DFT results

r2SCAN+U shifted to the HSE06 gap run on monoclinic NiH2F6 [C2/c, no. 15] finished: direct absorption edge (α = 1 μm⁻¹) = 5.06 eV, calculated absorption onset energy minus bandgap = 0.06 eV, direct absorption edge (α = 10 μm⁻¹) = 7.15 eV, linear absorption coefficient (direct transitions, 589 nm) = 0.00 per μm, photovoltaic efficiency limit of a 0.5 μm film from direct optical transitions = 0.0 %
r2SCAN shifted to the HSE06 gap run on tetragonal NbNaKOF5 [P4/nmm, no. 129] finished: direct absorption edge (α = 1 μm⁻¹) = 6.62 eV, calculated absorption onset energy minus bandgap = 0.12 eV, direct absorption edge (α = 10 μm⁻¹) = 7.89 eV, linear absorption coefficient (direct transitions, 589 nm) = 0.00 per μm, photovoltaic efficiency limit of a 0.5 μm film from direct optical transitions = 0.0 %
r2SCAN shifted to the HSE06 gap run on orthorhombic YP3O9 [C222_1, no. 20] finished: direct absorption edge (α = 1 μm⁻¹) = 8.05 eV, calculated absorption onset energy minus bandgap = 0.44 eV, direct absorption edge (α = 10 μm⁻¹) = 8.56 eV, linear absorption coefficient (direct transitions, 589 nm) = 0.00 per μm, photovoltaic efficiency limit of a 0.5 μm film from direct optical transitions = 0.0 %
r2SCAN+U+rVV10 shifted to the HSE06 gap run on hexagonal VCsBr3 [P6_3/mmc, no. 194] finished: direct absorption edge (α = 1 μm⁻¹) = 4.31 eV, calculated absorption onset energy minus bandgap = 0.22 eV, direct absorption edge (α = 10 μm⁻¹) = 5.23 eV, linear absorption coefficient (direct transitions, 589 nm) = 0.00 per μm, photovoltaic efficiency limit of a 0.5 μm film from direct optical transitions = 0.0 %
r2SCAN+rVV10 shifted to the HSE06 gap run on orthorhombic BiO4N [Pcca, no. 54] finished: direct absorption edge (α = 1 μm⁻¹) = 4.25 eV, calculated absorption onset energy minus bandgap = 0.16 eV, direct absorption edge (α = 10 μm⁻¹) = 4.52 eV, linear absorption coefficient (direct transitions, 589 nm) = 0.00 per μm, photovoltaic efficiency limit of a 0.5 μm film from direct optical transitions = 0.0 %
r2SCAN+rVV10 shifted to the HSE06 gap run on monoclinic C10H22Cl4N2Pd [P2_1/c, no. 14] finished: direct absorption edge (α = 1 μm⁻¹) = 3.63 eV, calculated absorption onset energy minus bandgap = 0.05 eV, direct absorption edge (α = 10 μm⁻¹) = 3.70 eV, linear absorption coefficient (direct transitions, 589 nm) = 0.00 per μm, photovoltaic efficiency limit of a 0.5 μm film from direct optical transitions = 0.8 %
r2SCAN+U shifted to the HSE06 gap run on orthorhombic UBrF2 [Cmcm, no. 63] finished: direct absorption edge (α = 1 μm⁻¹) = 3.36 eV, calculated absorption onset energy minus bandgap = 0.10 eV, direct absorption edge (α = 10 μm⁻¹) = 4.49 eV, linear absorption coefficient (direct transitions, 589 nm) = 0.00 per μm, photovoltaic efficiency limit of a 0.5 μm film from direct optical transitions = 1.9 %
r2SCAN+rVV10 shifted to the HSE06 gap run on monoclinic C14S4F8 [P2_1/c, no. 14] finished: direct absorption edge (α = 1 μm⁻¹) = 3.51 eV, calculated absorption onset energy minus bandgap = 0.32 eV, direct absorption edge (α = 10 μm⁻¹) = 3.88 eV, linear absorption coefficient (direct transitions, 589 nm) = 0.00 per μm, photovoltaic efficiency limit of a 0.5 μm film from direct optical transitions = 0.9 %
r2SCAN+rVV10 shifted to the HSE06 gap run on C10H8AgCuN5O8 [P-1] finished: direct absorption edge (α = 1 μm⁻¹) = 3.32 eV, calculated absorption onset energy minus bandgap = 0.34 eV, direct absorption edge (α = 10 μm⁻¹) = 4.82 eV, linear absorption coefficient (direct transitions, 589 nm) = 0.00 per μm, photovoltaic efficiency limit of a 0.5 μm film from direct optical transitions = 2.3 %
r2SCAN shifted to the HSE06 gap run on triclinic PdY4O7 [P-1, no. 2] finished: direct absorption edge (α = 1 μm⁻¹) = 3.25 eV, calculated absorption onset energy minus bandgap = 0.27 eV, direct absorption edge (α = 10 μm⁻¹) = 3.63 eV, linear absorption coefficient (direct transitions, 589 nm) = 0.00 per μm, photovoltaic efficiency limit of a 0.5 μm film from direct optical transitions = 2.5 %
r2SCAN shifted to the HSE06 gap run on tetragonal Y2Ba3F12 [P4/mbm, no. 127] finished: direct absorption edge (α = 1 μm⁻¹) = 9.50 eV, calculated absorption onset energy minus bandgap = 0.11 eV, direct absorption edge (α = 10 μm⁻¹) = 9.93 eV, linear absorption coefficient (direct transitions, 589 nm) = 0.00 per μm, photovoltaic efficiency limit of a 0.5 μm film from direct optical transitions = 0.0 %
r2SCAN+rVV10 shifted to the HSE06 gap run on triclinic C12H12N10O10S2Zn [P-1, no. 2] finished: direct absorption edge (α = 1 μm⁻¹) = 5.11 eV, calculated absorption onset energy minus bandgap = 0.12 eV, direct absorption edge (α = 10 μm⁻¹) = 5.57 eV, linear absorption coefficient (direct transitions, 589 nm) = 0.00 per μm, photovoltaic efficiency limit of a 0.5 μm film from direct optical transitions = 0.0 %
r2SCAN shifted to the HSE06 gap run on monoclinic Na3Sc2P3O12 [Cc, no. 9] finished: direct absorption edge (α = 1 μm⁻¹) = 6.89 eV, calculated absorption onset energy minus bandgap = 0.06 eV, direct absorption edge (α = 10 μm⁻¹) = 7.05 eV, linear absorption coefficient (direct transitions, 589 nm) = 0.00 per μm, photovoltaic efficiency limit of a 0.5 μm film from direct optical transitions = 0.0 %
r2SCAN+rVV10 shifted to the HSE06 gap run on monoclinic ThCaRb2S4 [P2/m, no. 10] finished: direct absorption edge (α = 1 μm⁻¹) = 3.72 eV, calculated absorption onset energy minus bandgap = 0.53 eV, direct absorption edge (α = 10 μm⁻¹) = 4.13 eV, linear absorption coefficient (direct transitions, 589 nm) = 0.00 per μm, photovoltaic efficiency limit of a 0.5 μm film from direct optical transitions = 0.9 %
r2SCAN+rVV10 shifted to the HSE06 gap run on monoclinic C8H7BrN2 [P2_1/c, no. 14] finished: direct absorption edge (α = 1 μm⁻¹) = 3.82 eV, calculated absorption onset energy minus bandgap = 0.01 eV, direct absorption edge (α = 10 μm⁻¹) = 3.87 eV, linear absorption coefficient (direct transitions, 589 nm) = 0.00 per μm, photovoltaic efficiency limit of a 0.5 μm film from direct optical transitions = 0.2 %
r2SCAN+rVV10 shifted to the HSE06 gap run on monoclinic C8H18N2O4 [C2/m, no. 12] finished: direct absorption edge (α = 1 μm⁻¹) = 7.18 eV, calculated absorption onset energy minus bandgap = 0.44 eV, direct absorption edge (α = 10 μm⁻¹) = 7.68 eV, linear absorption coefficient (direct transitions, 589 nm) = 0.00 per μm, photovoltaic efficiency limit of a 0.5 μm film from direct optical transitions = 0.0 %
r2SCAN+rVV10 shifted to the HSE06 gap run on C20H28Na2O26Zn [C2/m] finished: direct absorption edge (α = 1 μm⁻¹) = 3.88 eV, calculated absorption onset energy minus bandgap = 0.32 eV, direct absorption edge (α = 10 μm⁻¹) = 4.04 eV, linear absorption coefficient (direct transitions, 589 nm) = 0.00 per μm, photovoltaic efficiency limit of a 0.5 μm film from direct optical transitions = 0.2 %
r2SCAN shifted to the HSE06 gap run on tetragonal Zn2TlRb2F7 [I4/mmm, no. 139] finished: direct absorption edge (α = 1 μm⁻¹) = 5.84 eV, calculated absorption onset energy minus bandgap = 0.37 eV, direct absorption edge (α = 10 μm⁻¹) = 5.86 eV, linear absorption coefficient (direct transitions, 589 nm) = 0.00 per μm, photovoltaic efficiency limit of a 0.5 μm film from direct optical transitions = 0.0 %
r2SCAN+rVV10 shifted to the HSE06 gap run on CsNa4Br5 [C2/m] finished: direct absorption edge (α = 1 μm⁻¹) = 5.25 eV, calculated absorption onset energy minus bandgap = 0.04 eV, direct absorption edge (α = 10 μm⁻¹) = 6.35 eV, linear absorption coefficient (direct transitions, 589 nm) = 0.00 per μm, photovoltaic efficiency limit of a 0.5 μm film from direct optical transitions = 0.0 %
r2SCAN shifted to the HSE06 gap run on rhombohedral Ac3CmZr4O14 [R-3m, no. 166] finished: direct absorption edge (α = 1 μm⁻¹) = 5.61 eV, calculated absorption onset energy minus bandgap = 0.66 eV, direct absorption edge (α = 10 μm⁻¹) = 6.44 eV, linear absorption coefficient (direct transitions, 589 nm) = 0.00 per μm, photovoltaic efficiency limit of a 0.5 μm film from direct optical transitions = 0.0 %
r2SCAN+rVV10 shifted to the HSE06 gap run on monoclinic C20H12Cl2HgN2 [P2/c, no. 13] finished: direct absorption edge (α = 1 μm⁻¹) = 2.85 eV, calculated absorption onset energy minus bandgap = 0.03 eV, direct absorption edge (α = 10 μm⁻¹) = 2.87 eV, linear absorption coefficient (direct transitions, 589 nm) = 0.00 per μm, photovoltaic efficiency limit of a 0.5 μm film from direct optical transitions = 6.1 %
r2SCAN+rVV10 shifted to the HSE06 gap run on monoclinic C20H15AuN2Sn [C2/c, no. 15] finished: direct absorption edge (α = 1 μm⁻¹) = 4.96 eV, calculated absorption onset energy minus bandgap = 0.11 eV, direct absorption edge (α = 10 μm⁻¹) = 5.19 eV, linear absorption coefficient (direct transitions, 589 nm) = 0.00 per μm, photovoltaic efficiency limit of a 0.5 μm film from direct optical transitions = 0.0 %
r2SCAN shifted to the HSE06 gap run on tetragonal Ca2GeB2O7 [P-42_1m, no. 113] finished: direct absorption edge (α = 1 μm⁻¹) = 6.61 eV, calculated absorption onset energy minus bandgap = 0.16 eV, direct absorption edge (α = 10 μm⁻¹) = 7.19 eV, linear absorption coefficient (direct transitions, 589 nm) = 0.00 per μm, photovoltaic efficiency limit of a 0.5 μm film from direct optical transitions = 0.0 %
r2SCAN+rVV10 shifted to the HSE06 gap run on tetragonal OsCs2O2Br4 [I4/mmm, no. 139] finished: direct absorption edge (α = 1 μm⁻¹) = 3.81 eV, calculated absorption onset energy minus bandgap = 1.00 eV, direct absorption edge (α = 10 μm⁻¹) = 4.10 eV, linear absorption coefficient (direct transitions, 589 nm) = 0.00 per μm, photovoltaic efficiency limit of a 0.5 μm film from direct optical transitions = 1.3 %